Formula, Symmetry, System, Method, Theoretical band gap [eV]
ordered MoAs0.4P0.6, P-6m2, on the lattice of Ta5As2P3, PBEsol, 0.00